Calculated properties

crystal & space group & case & functional & remark & surface energy [J/m²] \\
\hline
Mg$_3$RhPt$_2$In$_3$ & P$\bar{6}$2m, hexagonal & (10$\bar{1}$0) face, 6.7 Å film & HSE06 hybrid DFT & doubtful: it includes the strain energy of another functional's geometry & 1.18 \\
Sr$_2$Cu$_2$HfSe$_5$ & C2/m, monoclinic & (010) face, 6.0 Å film & r2SCAN meta-GGA & - & 0.74 \\